DFT results

Compound & Space group & Method & Result \\
\hline
Ca6PdO8 & Fm-3m & r2SCAN & maximum polar-mode LO frequency ω$_{LO}$ 576 cm⁻¹ \\
magnesium zirconium nitride MgZr$_{3}$N & Pm$\bar{3}$m & r2SCAN & median phonon energy weighted by contribution to the resistivity at 77 K 15 meV \\